First-principles data

When a silicon–aluminum defect pair (Si_Y–Al_Y) in C-type Y2O3 (charge 0, spin 1/2, on the Y site with 6 O at a mean 2.28 Å and the Y site with 6 O at a mean 2.28 Å, about C1 symmetry, nucleus: Y with 6 O at 2.22 to 2.79 Å, 3.91 Å from the atom with the most spin) is calculated with r2SCAN on HSE06 geometries (remark: hardly checked against measurements for such a metal; this charge is never the stable one; the orbital term is left out, and may be large; the isotropic part lacks core polarization), the isotropic HFCC of ⁸⁹Y is -67.7 MHz and the Y-89 axial HFCC b (A∥ = a_iso + 2b) is -5.43 MHz.